According to HISS, the H interstitial near the SiO₂/4H-SiC(11̄00) interface (depth of 1.8 Å in amorphous SiO₂ from interface 1, 1 O neighbor(s) in charge state +1, 1 O neighbor(s) in charge state -1) (remark: one site in one model; the H stays a proton, with its electrons on the stack's own atoms; the same calculation in HSE06 missed its lab check) has an effective electron correlation energy, U_eff, of the defect in charge state 0 of 0.23 eV. At the scalar-relativistic r2SCAN level, the isolated neutral Ni–Re diatomic system (energetically lowest electronic state obtained) shows a HOMO level at 1.4 Å separation of -4.51 eV, a HOMO level at 1.5 Å separation of -4.49 eV, a HOMO level at 1.6 Å separation of -4.50 eV, a HOMO level at 1.8 Å separation of -4.54 eV and a HOMO level at 2 Å separation of -4.46 eV. At the harmonic transition-state theory on RPBE//rev-vdW-DF2 level, the conversion of surface-bound Si₂H₆ to surface-bound SiH₃SiH₂ and one H adatom on Rh(111) with acac preadsorbed at an areal density of 1.9 nm⁻² (1.57 nm² cell, acac: acetylacetonate) (remark: any barrier to entering the layer is left out; the saddle is mainly another motion than the bond's breaking) shows a log₁₀ of the reaction probability per gas-surface collision at 300 °C, without blocking by the layer of -15.6. According to r2SCAN+rVV10, a free-standing (001) film of 6 cation layers cut from tetragonal (P42/nmc) ZrO2 (indexed on a 3.6 × 3.6 × 5.2 Å cell, at -1.5% biaxial strain, bare) (remark: not checked against measurements) has an average bond length in cation layer 1 from the surface (averaged over both surfaces) of 2.043 angstrom, an average bond length in cation layer 2 from the surface (averaged over both surfaces) of 2.105 angstrom and an average bond length in cation layer 3 from the surface (averaged over both surfaces) of 2.123 angstrom. At the ωB97X-D3(BJ) level, an intermediate of the gas-phase ligand exchange ScCp3 + Al(CH3)3 → Sc(CH3)Cp2 + Al(CH3)2Cp (in the singlet state, with the new bonds and those yet to be cleaved) shows an entropy relative to the separated reactants at 298 K and 1 bar of -197.9 J/(mol K) and a sum of Hirshfeld charges on the atoms of the first reactant of 0.16 e. According to r2SCAN+rVV10, one Ca atom on free-standing monolayer GaSe with one Se vacancy in the upper face (at the transition state for passing through) has a deformation energy of the sheet of 4.52 eV. According to r2SCAN, one fluorine atom introduced into the amorphous Ti₃₅Si₂₂N₄₃ structure (in one cell, at the most stable site, with nearby atoms Ti 2.01, Ti 2.02, Si 2.32 Å away) (remark: a learned potential made the glass) has a frequency of the lowest of three localized F vibrations with the host held fixed of 194 cm^-1, a median of the three fluorine vibration frequencies in the frozen-host approximation of 378 cm^-1 and a F vib. freq. (highest of 3, fixed host) of 437 cm^-1. At the PBEsol level, perovskite SrTiO₃:La,Sc (2 La_Sr + 2 Sc_Ti per 8 f.u.) (1 SQS, stress = 0, SG Cc, pseudocubic a ≤ b ≤ c) (remark: not checked against measurements; its symmetry isn't settled) shows an a-axis length of 3.929 angstrom, a cell parameter along the b axis of 3.929 angstrom, a lattice parameter c of 3.938 angstrom, a volume per formula unit of 60.79 Å3, a mean metal–anion–metal bridging angle between octahedra of 163.0 ° and a max(abs(α − 90°), abs(β − 90°), abs(γ − 90°)) of 0.1 °. According to r2SCAN, interstitial B at the perfect screw dislocation in Si (silicon) (space group Fd3̄m) (Burgers vector 1/2⟨110⟩, line along ⟨110⟩, core structure: glide set, reconstructed with a double period, one defect per 15.4 Å of line) has a d_min(B–X) in bulk, X = any neighboring atom, charge state +1 of 2.02 angstrom and a Löwdin charge of B in the bulk, charge state +1 of -0.68 e. According to r2SCAN, hcp Ru(0001) roughened by 0.5 monolayer of its own atoms on random lattice sites (mean of 2 samples, 101 Å² surface cell) (remark: not checked against measurements) has a fraction of reflected electrons with conserved in-plane wavevector of 0.23 and an electron band-switching probability on reflection of 0.60. At the r2SCAN-D4//ωB97X-D3(BJ) level, the product complex of the gas-phase protolysis Ru(dmpd)2 + HCl → Ru(dmpd)Cl + Hdmpd (singlet; Hdmpd: 2,4-dimethyl-1,3-pentadiene, dmpd: 2,4-dimethylpentadienyl) (remark: not checked against measurements) shows a ΔH(298 K) relative to separated reactants of -66.7 kJ mol⁻¹. At the transition-state theory on rev-vdW-DF2//r2SCAN+rVV10 (no better than guessing on published processes) level, the initial uptake of tricarbonyl(trimethylenemethane)ruthenium after the inhibitor trimethoxy(propyl)silane (100 Pa; a full layer wherever it stays) on clean Pt(111) compared with amorphous SiO₂ with an OH density of 4.1 nm⁻² (precursor partial pressure 10 Pa) (remark: this method missed its lab check on sticking probabilities; first steps on ideal surfaces, not a film's selectivity; one patch of a glass that a learned potential made; the limits are for a further step that takes 1 s or no time; the reference surface relaxed to a lower form; the slab has a lower form; this approach missed its lab check on selectivity; uptake on Pt(111) is rough) shows a log10 uptake-rate ratio, Pt(111) over SiO₂, at 150 °C (lower bound) of -4.9, a log10 uptake-rate ratio, Pt(111) over SiO₂, at 250 °C (lower bound) of 7.9, a log10 uptake-rate ratio, Pt(111) over SiO₂, at 350 °C (lower bound) of 7.5, a log10(uptake rate on Pt(111) / uptake rate on SiO₂) at 150 °C, upper limit of 6.7, a log10(uptake rate on Pt(111) / uptake rate on SiO₂) at 250 °C, upper limit of 10.3 and a log10(uptake rate on Pt(111) / uptake rate on SiO₂) at 350 °C, upper limit of 11.6. According to B2GP-PLYP-D3(BJ)//ωB97X-D3(BJ), the process e⁻ + Zn(CF₃)₂ → Zn(CF₃) + CF₃⁻ (dissociative attachment, gas phase) (remark: not checked against measurements) has a thermochemical threshold at 0 K of 1.31 eV. According to r2SCAN, S on As's site in zinc-blende AlAs (space group F-43m) (charge +1) has an onsite force constant Φ_ii of the sulfur atom along any direction of 7.0 eV/Å². At the ωB97M-V/SMD//B3LYP-D4 level, the aqueous cleavage of the Si-Si bond of Si(SiH3)2(OH)-SiH3 (a cluster model of silicon) by water (helped by HF) (3 further explicit waters, etchant at 1 mol/L, associative path) (remark: this method missed its lab check) shows an electronic energy of the entrance-channel complex relative to the separated-reactant asymptote of -33.0 kJ mol⁻¹, an electronic energy of the first transition state (Si–O bond formation with hydrogen transfer) with respect to the isolated reactants of 50.9 kJ mol⁻¹, an electronic energy change on forming the intermediate adduct from the isolated reactants of 39.1 kJ mol⁻¹, an electronic energy of the second transition state relative to the separated reactants (Si-Si breaks and 2 H transfers) of 66.2 kJ/mol and a ΔE_el(separated reactants → product complex) of -111.4 kJ mol⁻¹. At the ωB97M-V//ωB97X-D3(BJ) level, gaseous TiCl(NH3) (name: amminechlorotitanium) (remark: spin-contaminated) shows a Ti 4s contribution to the orbital occupied by the extra electron at the optimized anion geometry of 44 %, a H 1s contribution to the orbital occupied by the extra electron at the optimized anion geometry of 9 %, a Ti 3d contribution to the orbital occupied by the extra electron at the optimized anion geometry of 9 %, a N 2s contribution to the orbital occupied by the extra electron at the optimized anion geometry of 6 %, an excess-electron MO fraction outside the free atoms' occupied AO shells (optimized anion) of 32 % and an RMS radius of the excess-electron orbital in the relaxed anion of 3.4 angstrom. At the PBEsol ΔSCF on HSE06 geometries level, an As atom (bonded to 4 Ga at 2.45 to 2.46 Å; 2.1 Å into the GaAs from the interface) in a stack of fully strained In₀.₅Ga₀.₅P epilayer on GaAs(001) (remark: atoms' shifts narrowly missed their lab check; one small model of the interface; the alloy is an ordered stand-in) shows a core-level shift (CLS) of As 3d from its mean binding energy at interior sites of the GaAs of 0.00 eV, an initial-state (IS) term of the As 3d core-level shift (CLS) with the mean line inside the GaAs set to zero of -0.01 eV and an As 3d final-state shift vs. the mean BE inside the GaAs layer of 0.01 eV. At the rev-vdW-DF2 on r2SCAN+rVV10 geometries level, the reaction Si-OH + H2 → Si-H + H2O of one molecule with one Si-OH bond in amorphous SiO₂ with one OH group per six Si atoms (Si₃₆O₇₅H₆ model) (local geometry of one 1.62 Å bond selected for an energetically low transition state: target Si linked to 4 O, outgoing O to 1 H and 1 Si at 118° relative to the reacting bond) (remark: not checked against measurements; the glass is a bond-switching model) shows an energy of the molecular precursor state relative to the gas-phase molecule plus the empty glass of 0.06 eV. At the binary-encounter-Bethe (BEB) theory on Hartree-Fock orbitals with an ωB97M-V threshold level, gaseous MoO2Cl(NEt2) (name: chloro(diethylamido)dioxomolybdenum) (remark: not checked against measurements; Hartree-Fock's electronic state may differ from DFT's) shows a peak total electron-impact ionisation cross-section of 20.7 Å² and an electron energy at the peak of the ionisation cross section of 84 eV. At the ωB97M-V//ωB97X-D3(BJ) level, the gas-phase dissociation AlH(NEtMe2)⁺ → AlH + NEtMe2⁺ (remark: not checked against measurements) shows a dissociation energy (T = 0 K) of 2.13 eV. According to CCSD(T)//ωB97X-D3(BJ), the gas-phase dissociative electron attachment e⁻ + PbS → Pb⁻ + S (remark: not checked against measurements) has a thermochemical threshold at 0 K of 3.27 eV. At the scalar-relativistic PBE0 level, the isolated neutral Nb–Sn diatomic system (lowest state found, impact parameter b = 0, vs. E_cm) (remark: not checked against measurements) shows a distance of closest approach at 1 eV of 2.056 angstrom, a distance of closest approach at 3 eV of 1.951 angstrom, a distance of closest approach at 10 eV of 1.755 angstrom, a distance of closest approach at 30 eV of 1.507 angstrom, a distance of closest approach at 100 eV of 1.211 angstrom and a distance of closest approach at 300 eV of 0.944 angstrom. According to transition-state theory on rev-vdW-DF2//r2SCAN+rVV10, tetrakis(dimethylamido)zirconium adsorbed on a full inhibitor layer of acetic acid (bound by AcOH + OH* → C2H3O2* + H2O; 3.4 per nm²) on amorphous SiO₂ with 4.1 OH per 100 Å² of surface (cell footprint 1.45 nm², gas pressure set to 10 Pa) (remark: not checked against measurements; one patch of a glass that a learned potential made; the slab has a lower form; with estimated vibrations) has a log10(θ) at adsorption-desorption equilibrium for the intact molecule, 250 °C, reactions ignored of -10.8. At the scalar-relativistic r2SCAN level, an isolated pair of neutral Al and K atoms (lowest electronic state found, relative to the separate atoms) (remark: not checked against measurements) shows a V(r = 2.6 Å) of -0.094 eV and a V(r = 2.8 Å) of -0.400 eV. According to rev-vdW-DF2, SiBr2I adsorbed on Si-terminated NbSi2(10-12) has a minimum adsorbate–surface Si–Nb distance of 2.57 angstrom, a minimum adsorbate–surface I–Si distance of 3.04 angstrom, a minimum adsorbate–surface I–Nb distance of 3.10 angstrom, a longest Br–Si bond in the adsorbed species of 2.29 angstrom and a silicon–iodine bond length in the adsorbate of 2.73 angstrom. According to ωB97X-D3(BJ), gaseous Pt(O2CH) (name: (formato)platinum) has a centre-to-ligand Pt–O distance of 2.168 angstrom and an angle subtended at Pt by two O atoms of 61 °. According to ωB97X-D3(BJ), the transition state of the gas-phase reaction Mo(cyclo[CH2CHCHCHCHCHCH])(CO)2 + SiF(OH)(OSiH3)2 → MoH(cyclo[CH2CHCHCHCHCHCH])(OSiF(OSiH3)2)(CO)2 (singlet path; second reactant: a molecular model of a silanol beside a fluoride; surface modeled: silica) has an imaginary frequency magnitude of 1157 cm^-1, a length of the additional C-H bond between the two reactants of 1.78 angstrom, a Mayer bond index of the additional C–H bond joining the two reactants of 0.13 and a sum of Hirshfeld charges on the atoms of the first reactant of 0.29 e. According to RPBE on rescaled r2SCAN geometries, decohesion at a (111) layer of beryllium atoms substituting for aluminum in Al (aluminum) (space group Fm3̄m) (Be areal density 3.63 nm⁻², i.e. 1 per 4 in-plane primitive cells, uncharged cell, interlayer spacing 2.30 Å at the cut) (remark: the same calculation in r2SCAN missed its lab check) has a segregation energy per Be atom from the bulk to the relaxed fracture surface (negative for an embrittler) of 0.18 eV and a relative change in relaxed cleavage energy compared with the pristine crystal of 6.7 %. At the r2SCAN on r2SCAN+rVV10 geometries level, a free-standing fluorite-type CeO₂ (Fm-3m) nanosheet with (111) faces and 5 cation layers (surface loading of 7 H₂O for every 51 Å² of each face) (remark: the same calculation in r2SCAN+rVV10 missed its lab check) shows a surface energy (mean of both faces, relative to the crystal and free H2O at 0 K) of -0.7 J/m² and a mean H₂O uptake energy per molecule, relative to the adsorbate-free film (negative if downhill) of -0.701 eV. At the ωB97X-D3(BJ) level, gaseous MoCl4(OiPr)⁻ (triplet, anion of: tetrachloro(isopropoxo)molybdenum) shows a Hirshfeld charge q(Mo) of 0.57 e, a lowest Hirshfeld (stockholder) charge at any one chlorine centre of -0.40 e, a most positive chlorine Hirshfeld atomic charge of -0.28 e, an isopropoxide ligand charge (Hirshfeld) of -0.24 e, a Hirshfeld atomic spin population of molybdenum of 1.64 and a lowest Hirshfeld atomic spin density among the Cl atoms of 0.05. According to r2SCAN, cleavage along the (111) plane of CaF₂ (calcium fluoride) (space group Fm3̄m) (cubic fluorite phase, cleavage between two adjacent F planes spaced 1.57 Å apart) has a rigid decohesion energy at an opening of 0.15 Å of 0.057 J/m², a rigid decohesion energy at an opening of 0.3 Å of 0.176 J/m², a rigid decohesion energy at an opening of 0.36 Å of 0.228 J/m², a rigid decohesion energy at an opening of 0.45 Å of 0.309 J/m², a rigid decohesion energy at an opening of 0.6 Å of 0.435 J/m² and a rigid decohesion energy at an opening of 0.8 Å of 0.579 J/m². At the scalar-relativistic r2SCAN level, the isolated neutral Si–S diatomic system (spin treatment: unrestricted, state: lowest found) shows a S² expectation value at an internuclear distance of 0.4 Å of 2.01, a S² expectation value at an internuclear distance of 0.45 Å of 2.00, a S² expectation value at an internuclear distance of 0.5 Å of 2.00, a S² expectation value at an internuclear distance of 0.6 Å of 0.00, a S² expectation value at an internuclear distance of 0.7 Å of 0.00 and a S² expectation value at an internuclear distance of 0.8 Å of 0.00.